DFT results

We ran PET-OMAD-S (machine-learned potential) on TaSi3C3Sn [Pmm2] and found that its volume is 14.4 Å³ per atom.